At the TASK on r²SCAN geometries level, C-doped InAs (F-43m, 6.25% of In sites substituted, 1.1×10²¹ cm⁻³) (ordered doping with neutral centers, lattice parameters constrained to undoped r2SCAN+rVV10 values, excluding spin-orbit coupling) (remark: not checked against measurements; its carriers are neither clearly free nor bound; the conduction band edge is ill-defined) shows a conduction band edge shift ΔE_c on doping (lowest split level) of -0.803 eV, a spectral weight of the lowest level of the split conduction band edge of 66 %, a doping-induced shift of the second-lowest level of the split conduction band edge of 1.393 eV and an unfolded spectral weight of the second-lowest component of the split conduction band minimum of 30 %.

According to TASK on r²SCAN geometries, GaAs:C (F-43m, N_C = 6.9×10²⁰ cm⁻³, 3.12% of Ga sites) (neutral dopants in a periodic supercell, undoped r2SCAN lattice parameters, without SOC) (remark: not checked against measurements; the conduction band edge is ill-defined) has a conduction band edge shift ΔE_c on doping (lowest split level) of -0.952 eV, a spectral weight of the lowest level of the split conduction band edge of 29 %, a doping-induced shift of the second-lowest level of the split conduction band edge of 0.143 eV and an unfolded spectral weight of the second-lowest component of the split conduction band minimum of 62 %.

At the r²SCAN level, N-substituted 3C-SiC (F-43m) at a doping level of 3.0×10²¹ atoms/cm³ (6.25% of Si lattice positions) (without spin-orbit coupling, r2SCAN cell size and shape kept as before doping, periodically spaced neutral dopants, local point group 3m) (remark: not checked against measurements) shows a doping-induced energy shift of the lowest sublevel of the split minority-spin conduction band minimum of 0.040 eV, a minority-spin spectral weight of the lowest CBM sublevel of 19 %, a dopant-induced shift ΔE of the second-lowest sublevel of the minority-spin conduction-band edge of 0.298 eV and a minority-spin spectral weight carried by the second-lowest level arising from the splitting of the conduction band minimum (CBM) of 64 %.

At the r²SCAN level, GaAs:C (F-43m, N_C = 8.1×10²⁰ cm⁻³, 3.7% of As sites) (neutral dopants in a periodic supercell, undoped r2SCAN lattice parameters, without SOC) (remark: not checked against measurements) shows a conduction band edge shift ΔE_c on doping (lowest split level) of -0.202 eV, a spectral weight of the lowest level of the split conduction band edge of 79 %, a doping-induced shift of the second-lowest level of the split conduction band edge of 0.426 eV and an unfolded spectral weight of the second-lowest component of the split conduction band minimum of 19 %.

At the TASK on r²SCAN geometries level, ZnO:Ge (P63mc, [Ge] = 2.6×10²¹ cm⁻³, 6.25% of Zn sites) (neutral dopants in a periodic supercell, undoped r2SCAN lattice parameters, without SOC) (remark: not checked against measurements; the conduction band edge is ill-defined) shows a conduction band edge shift ΔE_c on doping (lowest split level) of -1.492 eV, a spectral weight of the lowest level of the split conduction band edge of 41 %, a doping-induced shift of the second-lowest level of the split conduction band edge of 0.900 eV and an unfolded spectral weight of the second-lowest component of the split conduction band minimum of 52 %.

At the r²SCAN level, β-Ga2O3 (C2/m) with Sb on 1.67% of the Ga sites (6.3×10²⁰ cm⁻³) (periodic array of neutral dopants, site beside 6 O, at the undoped r2SCAN lattice, site symmetry m, no spin-orbit coupling) (remark: not checked against measurements; another form is close in energy, and other methods may prefer it; the conduction band edge is ill-defined) shows a conduction band edge shift ΔE_c on doping (lowest split level) of -0.874 eV, a spectral weight of the lowest level of the split conduction band edge of 32 %, a doping-induced shift of the second-lowest level of the split conduction band edge of 0.302 eV and an unfolded spectral weight of the second-lowest component of the split conduction band minimum of 67 %.

At the HSE06 on r²SCAN geometries level, 1.0×10²¹ cm⁻³ Ga-doped SiC (polytype 4H, P63mc, Si-site dopant fraction 2.08%) (dopants: neutral and periodic, site: hexagonal, neighbors: 4 C, lattice: undoped r2SCAN, site symmetry: 3m, SOC: off) (remark: not checked against measurements; another form is close in energy, and other methods may prefer it) shows a conduction band edge shift ΔE_c on doping (lowest split level) of 0.060 eV, a spectral weight of the lowest level of the split conduction band edge of 88 %, a doping-induced shift of the second-lowest level of the split conduction band edge of 0.238 eV and an unfolded spectral weight of the second-lowest component of the split conduction band minimum of 11 %.

According to r²SCAN on r²SCAN+rVV10 geometries, Re-doped 2H-MoS2 (P63/mmc, 12.5% of Mo sites substituted, 2.3×10²¹ cm⁻³) (layered bulk crystal, periodic neutral dopants, pristine r2SCAN+rVV10 cell, no SOC) (remark: not checked against measurements) has a conduction band edge shift ΔE_c on doping (lowest split level) of -0.159 eV, a spectral weight of the lowest level of the split conduction band edge of 47 %, a doping-induced shift of the second-lowest level of the split conduction band edge of -0.059 eV, an unfolded spectral weight of the second-lowest component of the split conduction band minimum of 33 %, a change in energy on doping of the third-lowest component of the split conduction band edge of -0.016 eV and a spectral weight of the third-lowest level into which the conduction band edge splits of 10 %.

According to LAK on r²SCAN geometries, In-substituted 3C-SiC (F-43m) at a doping level of 3.0×10²¹ atoms/cm³ (6.25% of C lattice positions) (neutral dopants in a periodic supercell, undoped r2SCAN lattice parameters, without SOC) (remark: not checked against measurements; the conduction band edge is ill-defined) has a conduction band edge shift ΔE_c on doping (lowest split level) of -0.820 eV, a spectral weight of the lowest level of the split conduction band edge of 26 %, a doping-induced shift of the second-lowest level of the split conduction band edge of 0.323 eV and an unfolded spectral weight of the second-lowest component of the split conduction band minimum of 63 %.

According to HSE06 on r²SCAN geometries, SnO2 (P42/mnm) with As on 6.25% of the Sn sites (1.7×10²¹ cm⁻³) (periodic array of neutral dopants, at the undoped r2SCAN lattice, no spin-orbit coupling) (remark: not checked against measurements) has a conduction band edge shift ΔE_c on doping (lowest split level) of -0.645 eV, a spectral weight of the lowest level of the split conduction band edge of 87 %, a doping-induced shift of the second-lowest level of the split conduction band edge of 2.194 eV and an unfolded spectral weight of the second-lowest component of the split conduction band minimum of 11 %.

According to TASK on r²SCAN geometries, Fd-3m Si with [Bi_Si] = 1.5×10²¹ cm⁻³ (3.12% of lattice sites) (neutral dopants in a periodic supercell, undoped r2SCAN lattice parameters, without SOC) (remark: not checked against measurements) has a conduction band edge shift ΔE_c on doping (lowest split level) of -0.217 eV, a spectral weight of the lowest level of the split conduction band edge of 78 %, a doping-induced shift of the second-lowest level of the split conduction band edge of 0.298 eV and an unfolded spectral weight of the second-lowest component of the split conduction band minimum of 18 %.

According to TASK on r²SCAN geometries, Ge (Fd-3m) with Al on 1.56% of the Ge sites (6.8×10²⁰ cm⁻³) (periodic array of neutral dopants, at the undoped r2SCAN lattice, no spin-orbit coupling, conduction band edge taken at L) (remark: not checked against measurements) has a conduction band edge shift ΔE_c on doping (lowest split level) of 0.035 eV, a spectral weight of the lowest level of the split conduction band edge of 74 %, a doping-induced shift of the second-lowest level of the split conduction band edge of 0.273 eV and an unfolded spectral weight of the second-lowest component of the split conduction band minimum of 16 %.

According to HSE06 on r²SCAN+rVV10 geometries, Ta-doped 2H-MoSe2 (P63/mmc, 12.5% of Mo sites substituted, 2.0×10²¹ cm⁻³) (layered bulk crystal, periodic neutral dopants, pristine r2SCAN+rVV10 cell, no SOC) (remark: not checked against measurements) has a doping-induced energy shift of the lowest sublevel of the split minority-spin conduction band minimum of 0.082 eV, a minority-spin spectral weight of the lowest CBM sublevel of 77 %, a dopant-induced shift ΔE of the second-lowest sublevel of the minority-spin conduction-band edge of 0.229 eV and a minority-spin spectral weight carried by the second-lowest level arising from the splitting of the conduction band minimum (CBM) of 15 %.

According to LAK on r²SCAN+rVV10 geometries, W-site-doped 2H-WSe2 (P63/mmc) with an atomic ratio Re/(W + Re) of 4.17% (6.7×10²⁰ cm⁻³) (bulk layered crystal, periodic array of neutral dopants, at the undoped r2SCAN+rVV10 lattice, site symmetry mm2, no spin-orbit coupling) (remark: not checked against measurements; another form is close in energy, and other methods may prefer it) has a doping-induced shift of the lowest sublevel of the split conduction band edge (majority spin) of -0.673 eV, a majority-spin spectral weight of the lowest CBM sublevel of 10 %, a ΔE on doping (2nd-lowest sublevel of the split CB edge, majority spin) of 0.005 eV, a spectral weight of the second-lowest level into which the conduction band edge splits (majority spin) of 73 %, a shift on doping of the third-lowest level into which the conduction band edge splits (majority spin) of 0.125 eV and a spectral weight of the third-lowest level into which the conduction band edge splits (majority spin) of 11 %.

According to HSE06 on r²SCAN geometries, N-doped Si (Fd-3m, 7.7×10²⁰ cm⁻³, 1.56 at.% substitutional N) (without spin-orbit coupling, r2SCAN cell size and shape kept as before doping, periodically spaced neutral dopants, local point group 3m) (remark: not checked against measurements; another form is close in energy, and other methods may prefer it) has a doping-induced energy shift of the lowest sublevel of the split minority-spin conduction band minimum of -0.118 eV, a minority-spin spectral weight of the lowest CBM sublevel of 53 %, a dopant-induced shift ΔE of the second-lowest sublevel of the minority-spin conduction-band edge of 0.139 eV, a minority-spin spectral weight carried by the second-lowest level arising from the splitting of the conduction band minimum (CBM) of 21 %, a shift on doping of the third-lowest level into which the conduction band edge splits (minority spin) of 0.338 eV and a spectral weight of the third-lowest level into which the conduction band edge splits (minority spin) of 22 %.

At the LAK on r²SCAN geometries level, ZnO:Sb (P6₃mc) with [Sb] = 5.9×10²⁰ cm⁻³ (1.39% of Zn sites) (without spin-orbit coupling, r2SCAN cell size and shape kept as before doping, periodically spaced neutral dopants, local point group 3m) (remark: not checked against measurements; another form is close in energy, and other methods may prefer it) shows a conduction band edge shift ΔE_c on doping (lowest split level) of -1.002 eV, a spectral weight of the lowest level of the split conduction band edge of 27 %, a doping-induced shift of the second-lowest level of the split conduction band edge of 0.295 eV and an unfolded spectral weight of the second-lowest component of the split conduction band minimum of 72 %.

At the r²SCAN level, InGaZnO4 (R3m) containing 3.1×10²¹ cm⁻³ of W_In defects (25% of In sites) (Ga and Zn on separate crystal planes, periodically arranged neutral dopants, cell fixed to the undoped r2SCAN one, spin-orbit interaction omitted) (remark: not checked against measurements; dopant states pin the Fermi level, so the carrier count is an estimate) shows a doping-induced shift of the lowest sublevel of the split conduction band edge (majority spin) of 0.017 eV, a majority-spin spectral weight of the lowest CBM sublevel of 82 %, a ΔE on doping (2nd-lowest sublevel of the split CB edge, majority spin) of 0.629 eV and a spectral weight of the second-lowest level into which the conduction band edge splits (majority spin) of 15 %.

At the TASK on r²SCAN geometries level, O-doped GaAs (F-43m, 6.25% of As sites substituted, 1.4×10²¹ cm⁻³) (neutral dopants in a periodic supercell, undoped r2SCAN lattice parameters, without SOC) (remark: not checked against measurements; its carriers are neither clearly free nor bound; the conduction band edge is ill-defined) shows a conduction band edge shift ΔE_c on doping (lowest split level) of -1.296 eV, a spectral weight of the lowest level of the split conduction band edge of 54 %, a doping-induced shift of the second-lowest level of the split conduction band edge of 0.935 eV and an unfolded spectral weight of the second-lowest component of the split conduction band minimum of 34 %.

At the TASK on r²SCAN geometries level, ZnO (P63mc) with Ta on 2.08% of the Zn sites (8.8×10²⁰ cm⁻³) (periodic array of neutral dopants, at the undoped r2SCAN lattice, site symmetry 3m, no spin-orbit coupling) (remark: not checked against measurements) shows a conduction band edge shift ΔE_c on doping (lowest split level) of -0.928 eV, a spectral weight of the lowest level of the split conduction band edge of 34 %, a doping-induced shift of the second-lowest level of the split conduction band edge of 0.537 eV and an unfolded spectral weight of the second-lowest component of the split conduction band minimum of 61 %.

According to TASK on r²SCAN geometries, Si3Ge (P-4m2) doped with nitrogen to 7.5×10²⁰ cm⁻³ (6.25% of the germanium sites) (ordered alloy, periodic array of neutral dopants, at the undoped r2SCAN lattice, site symmetry m, no spin-orbit coupling) (remark: not checked against measurements; another form is close in energy, and other methods may prefer it) has a doping-induced energy shift of the lowest sublevel of the split minority-spin conduction band minimum of -0.097 eV, a minority-spin spectral weight of the lowest CBM sublevel of 73 %, a dopant-induced shift ΔE of the second-lowest sublevel of the minority-spin conduction-band edge of 0.264 eV and a minority-spin spectral weight carried by the second-lowest level arising from the splitting of the conduction band minimum (CBM) of 15 %.

According to r²SCAN, InGaZnO4 (R3m) containing 1.4×10²¹ cm⁻³ of Ce_Ga defects (11.1% of Ga sites) (Ga and Zn on separate crystal planes, periodically arranged neutral dopants, cell fixed to the undoped r2SCAN one, spin-orbit interaction omitted) (remark: not checked against measurements; dopant states pin the Fermi level, so the carrier count is an estimate) has a doping-induced shift of the lowest sublevel of the split conduction band edge (majority spin) of 0.076 eV, a majority-spin spectral weight of the lowest CBM sublevel of 80 %, a ΔE on doping (2nd-lowest sublevel of the split CB edge, majority spin) of 0.892 eV and a spectral weight of the second-lowest level into which the conduction band edge splits (majority spin) of 11 %.

At the TASK on r²SCAN geometries level, GaN:O (P63mc, [O] = 2.7×10²¹ cm⁻³, 6.25% of N sites) (neutral dopants in a periodic supercell, undoped r2SCAN lattice parameters, without SOC) (remark: not checked against measurements) shows a conduction band edge shift ΔE_c on doping (lowest split level) of -0.478 eV, a spectral weight of the lowest level of the split conduction band edge of 91 %, a doping-induced shift of the second-lowest level of the split conduction band edge of 1.464 eV and an unfolded spectral weight of the second-lowest component of the split conduction band minimum of 8 %.

According to r²SCAN on r²SCAN+rVV10 geometries, Se-site-doped 2H-MoSe2 (P63/mmc) with an atomic ratio N/(Se + N) of 2.08% (6.7×10²⁰ cm⁻³) (layered bulk crystal, periodic neutral dopants, pristine r2SCAN+rVV10 cell, no SOC) (remark: not checked against measurements; its carriers are neither clearly free nor bound) has a doping-induced energy shift of the lowest sublevel of the split minority-spin conduction band minimum of 0.023 eV, a minority-spin spectral weight of the lowest CBM sublevel of 59 %, a dopant-induced shift ΔE of the second-lowest sublevel of the minority-spin conduction-band edge of 0.100 eV, a minority-spin spectral weight carried by the second-lowest level arising from the splitting of the conduction band minimum (CBM) of 19 %, a shift on doping of the third-lowest level into which the conduction band edge splits (minority spin) of 0.182 eV and a spectral weight of the third-lowest level into which the conduction band edge splits (minority spin) of 7 %.

According to TASK on r²SCAN geometries, SnO2 (tetragonal, P42/mnm) with 4.17% Bi occupancy of the Sn site (1.1×10²¹ cm⁻³) (neutral dopants in a periodic supercell, undoped r2SCAN lattice parameters, without SOC) (remark: not checked against measurements; its carriers are neither clearly free nor bound; the conduction band edge is ill-defined) has a doping-induced energy shift of the lowest sublevel of the split minority-spin conduction band minimum of -0.857 eV, a minority-spin spectral weight of the lowest CBM sublevel of 54 %, a dopant-induced shift ΔE of the second-lowest sublevel of the minority-spin conduction-band edge of 0.758 eV and a minority-spin spectral weight carried by the second-lowest level arising from the splitting of the conduction band minimum (CBM) of 44 %.

At the LAK on r²SCAN geometries level, Ge (Fd-3m) with Ga on 0.781% of the Ge sites (3.4×10²⁰ cm⁻³) (periodic array of neutral dopants, at the undoped r2SCAN lattice, no spin-orbit coupling, conduction band edge taken at L) (remark: not checked against measurements) shows a conduction band edge shift ΔE_c on doping (lowest split level) of 0.021 eV, a spectral weight of the lowest level of the split conduction band edge of 89 %, a doping-induced shift of the second-lowest level of the split conduction band edge of 0.087 eV and an unfolded spectral weight of the second-lowest component of the split conduction band minimum of 10 %.

At the HSE06 on r²SCAN geometries level, Te-doped Si3Ge (P-4m2, 1.5×10²¹ cm⁻³, 12.5% of Ge sites substituted) (atomically ordered alloy, neutral dopants on a regular lattice, r2SCAN cell of the dopant-free crystal, SOC off) (remark: not checked against measurements) shows a conduction band edge shift ΔE_c on doping (lowest split level) of -0.666 eV, a spectral weight of the lowest level of the split conduction band edge of 78 %, a doping-induced shift of the second-lowest level of the split conduction band edge of 0.206 eV and an unfolded spectral weight of the second-lowest component of the split conduction band minimum of 19 %.

According to TASK on r²SCAN geometries, SiGe:Bi (F-43m, N_Bi = 2.2×10²⁰ cm⁻³, 0.926% of Ge sites) (atomically ordered alloy, neutral dopants on a regular lattice, r2SCAN cell of the dopant-free crystal, SOC off) (remark: not checked against measurements) has a conduction band edge shift ΔE_c on doping (lowest split level) of -0.073 eV, a spectral weight of the lowest level of the split conduction band edge of 45 %, a doping-induced shift of the second-lowest level of the split conduction band edge of -0.015 eV and an unfolded spectral weight of the second-lowest component of the split conduction band minimum of 50 %.

At the LAK on r²SCAN geometries level, Bi-doped Ge (Fd-3m, 3.4×10²⁰ cm⁻³, 0.781 at.% substitutional Bi) (periodically repeated neutral dopants, lattice constants fixed at the undoped r2SCAN values, no SOC, L-point conduction band edge) (remark: not checked against measurements) shows a conduction band edge shift ΔE_c on doping (lowest split level) of -0.178 eV, a spectral weight of the lowest level of the split conduction band edge of 19 %, a doping-induced shift of the second-lowest level of the split conduction band edge of -0.019 eV and an unfolded spectral weight of the second-lowest component of the split conduction band minimum of 76 %.

According to r²SCAN, ZnO:Sn (P63mc, [Sn] = 1.2×10²¹ cm⁻³, 2.78% of Zn sites) (neutral dopants in a periodic supercell, undoped r2SCAN lattice parameters, without SOC) (remark: not checked against measurements; the conduction band edge is ill-defined) has a conduction band edge shift ΔE_c on doping (lowest split level) of -0.435 eV, a spectral weight of the lowest level of the split conduction band edge of 81 %, a doping-induced shift of the second-lowest level of the split conduction band edge of 1.196 eV and an unfolded spectral weight of the second-lowest component of the split conduction band minimum of 18 %.

According to TASK on r²SCAN geometries, heavily doped β-Ga2O3 (C2/m) in which Sb occupies 2.5% of the Ga positions (N_Sb = 9.5×10²⁰ cm⁻³) (neutral dopants periodically arranged on C_s sites with 6-fold oxygen coordination, undoped lattice constants from r2SCAN, SOC omitted) (remark: not checked against measurements; the conduction band edge is ill-defined) has a conduction band edge shift ΔE_c on doping (lowest split level) of -1.569 eV, a spectral weight of the lowest level of the split conduction band edge of 24 %, a doping-induced shift of the second-lowest level of the split conduction band edge of 0.306 eV and an unfolded spectral weight of the second-lowest component of the split conduction band minimum of 75 %.

According to r²SCAN, heavily boron-doped 4H-SiC (P6_3mc) with 1.56% carbon-site substitution (7.6×10²⁰ cm⁻³) (charge-neutral periodic doping, quasicubic site bonded to 4 silicon atoms, cell fixed to the undoped r2SCAN lattice, dopant site symmetry 3m, no spin-orbit interaction) (remark: not checked against measurements; another form is close in energy, and other methods may prefer it; its carriers are neither clearly free nor bound) has a doping-induced energy shift of the lowest sublevel of the split minority-spin conduction band minimum of 0.021 eV, a minority-spin spectral weight of the lowest CBM sublevel of 64 %, a dopant-induced shift ΔE of the second-lowest sublevel of the minority-spin conduction-band edge of 0.089 eV and a minority-spin spectral weight carried by the second-lowest level arising from the splitting of the conduction band minimum (CBM) of 30 %.

According to TASK on r²SCAN geometries, InP:Si (F-43m, N_Si = 7.3×10²⁰ cm⁻³, 3.7% of In sites) (ordered doping with neutral centers, lattice parameters constrained to undoped r2SCAN+rVV10 values, excluding spin-orbit coupling) (remark: not checked against measurements) has a conduction band edge shift ΔE_c on doping (lowest split level) of -0.256 eV, a spectral weight of the lowest level of the split conduction band edge of 73 %, a doping-induced shift of the second-lowest level of the split conduction band edge of 0.356 eV and an unfolded spectral weight of the second-lowest component of the split conduction band minimum of 25 %.